## VNiGa (space group I4mm), (110) surface, 7.5 Å film
r²SCAN+rVV10 results
calculated band gap E$_g$: 0.00 eV

## Sc$_2$SbBi (space group Pbcm, No. 57), Ge$_\text{Bi}$, substituted fraction x = 1/8
LDA results
remark: doubtful: it includes the strain energy of another functional's geometry
substitutional energy: 0.65 eV

## GeAs$_2$Te$_4$ (space group R$\bar{3}$m, No. 166), W$_\text{Ge}$, substituted fraction x = 1/4
MGGAC results
remark: doubtful: the moment doesn't fit the electron count, so bands are partly filled on this k-mesh
net spin magnetisation per cell: 3.484 μ_B
max. atomic spin moment m$_s$: 1.951 μ_B

## Zr$_8$ZnN$_4$ (space group P$\bar{1}$, No. 2), neutral Va$_\text{N}$, pure-element reservoirs, 26-atom supercell
MS-B86bl results
remark: doubtful: it includes the strain energy of another functional's geometry
ΔE$_f$: 3.68 eV

## ordered Cd$_{0.4}$Hg$_{0.4}$Zn$_{0.2}$S (space group Cm, No. 8), (010) face, film 8.1 angstroms in thickness
HSE06 results
electron affinity χ: 4.18 eV

## Si35C34O (space group P3)
CAM-B3LYP results
remark: doubtful
calculated occupied-unoccupied gap: 2.738 eV

## HfTi$_2$AlN (space group Cmcm, No. 63)
PBEsol results
calculated band gap E$_g$: 0.00 eV

## RhCo2Ni (space group I4/mmm)
r2SCAN results
ΔH$_f$: -0.02 eV/atom

## Hf$_8$Al (space group I4/mmm, No. 139), (101) face, film 7.8 angstroms in thickness
PBEsol results
N(E) within ~0.2 eV of E$_F$: 1.168 states/eV per atom

## Al$_3$PAs$_2$ (space group P6$_3$mc, No. 186)
PBEsol results
remark: without LO-TO splitting
highest-frequency Γ mode without LO–TO splitting: 447 cm^-1

## SbSeI (space group Pnma, No. 62), Te$_\text{I}$, 8.33% Te substitution
rev-vdW-DF2 results
remark: doubtful
net spin magnetisation per cell: 0.460 μ_B
max. atomic spin moment m$_s$: 0.142 μ_B

## SnAsTe$_3$ (space group P2$_1$/m, No. 11)
PBEsol results
ΔH$_f$: -0.08 eV/atom

## SrYSe$_2$F (space group P4/nmm, No. 129), (101) face, film 7.8 angstroms in thickness
r²SCAN+D3(BJ)-ATM results
E$_{surf}$: 0.76 J/m²

## Y4Rh2Au (space group R-3m), (10-11) surface, 4.1 Å film
optB88-vdW results
work function φ: 1.69 eV

## Sr$_2$CaAu$_2$ (space group P4/mbm, No. 127), (100) face, film 12.1 angstroms in thickness
BLYP results
work function φ: 1.30 eV

## InBi (space group I4/m), (110) surface, 8.5 Å film
r2SCAN results
work function φ: 4.23 eV

## LiZrMn$_2$Se$_6$ (space group P$\bar{3}$m1, No. 164), neutral Va$_\text{Se}$ (next to 3 Mn), pure-element reservoirs, 30-atom supercell
MS0 results
remark: doubtful: it includes the strain energy of another functional's geometry
ΔE$_f$: 0.92 eV

## ordered Ba$_{0.5}$Sr$_{0.5}$MgBi$_2$ (space group I4mm, No. 107), (100) face, film 11.6 angstroms in thickness
PBEsol+D3(BJ) results
remark: doubtful: it includes the strain energy of another functional's geometry
E$_{surf}$: 1.03 J/m²

## Hf$_3$Ge$_2$ (space group P4/mbm, No. 127), Sr$_\text{Hf}$ (4-fold site), substituted fraction x = 1/18
PET-OMat-S (machine-learned potential) results
substitutional energy: 2.80 eV

## MgCd2SSe2 (space group Imm2)
PET-MAD-S 1.6 (machine-learned potential) results
ΔH$_f$: -1.04 eV/atom

## Sc$_2$ZrIr$_9$ (space group P4/mmm, No. 123), neutral Va$_\text{Ir}$ (site 3 of 4), 24-atom supercell
HSE06 results
N(E) within ~0.4 eV of E$_F$: 0.651 states/eV per atom

## BaHfP$_2$ (space group R$\bar{3}$m, No. 166), neutral Va$_\text{P}$, 28-atom supercell
PBEsol results
N(E) within ~0.4 eV of E$_F$: 0.330 states/eV per atom

## 4Ha-NbSe$_2$
MS-B86bl results
N(E) within ~0.4 eV of E$_F$: 0.719 states/eV per atom

## TiTaW$_2$ (space group Imm2, No. 44), (010) face, film 9.0 angstroms in thickness
r2SCAN results
work function φ: 4.81 eV

## Sr$_3$Au$_4$Al$_2$ (space group C2/m, No. 12), Ag$_\text{Au}$ (3-fold site), substituted fraction x = 1/12
r2SCAN results
lattice parameter a: 11.63 Å
lattice constant b: 4.616 Å
unit cell dimension c: 9.057 Å
avg. dopant–NN distance (3 neighbors): 2.672 Å
volumetric strain based on volume per atom: 0.311 %

## ScSbSe$_2$Te (space group Cm, No. 8), 2D sheet, thickness of 3 layers
rVV10 results
cleavage energy: 0.41 J/m²

## CaLaRu2Sn2 (space group P4mm), Ga substituting for Sn (site 2 of 2), 1 in 8
PET-OMat-S (machine-learned potential) results
substitutional energy: 0.22 eV

## TaMoGe2Si2 (space group Amm2)
r2SCAN results
N(E) within ~0.4 eV of E$_F$: 0.272 states/eV per atom

## Au$_8$Al$_3$ (space group R$\bar{3}$c, No. 167), Ge$_\text{Al}$ (site 3 of 3), substituted fraction x = 1/12
vdW-DF-cx results
remark: doubtful: it includes the strain energy of another functional's geometry
substitutional energy: 1.50 eV

## HfCuZn (space group P$\bar{6}$m2, No. 187)
r²SCAN+SOC results
N(E) within ~0.4 eV of E$_F$: 0.696 states/eV per atom

## Cs2ZrCl4Br2 (space group C2/m)
PBEsol results
Debye temperature from elastic constants: 125.2 K

## Ru$_2$NiCuAl$_2$ (space group P4mm, No. 99)
mBEEF results
N(E) within ~0.4 eV of E$_F$: 0.856 states/eV per atom